Simulation summary

EtI adsorbed on bare β-Mo2N(001), coverage 0.69 per nm², intact
functional: r2SCAN+rVV10
remark: the surface is metastable, as it has a lower form; at best metastable, as a reacted form is lower in r2SCAN+rVV10
net QTAIM charge of the adsorbate: -0.21 e
adsorbate-induced work function change: -0.40 eV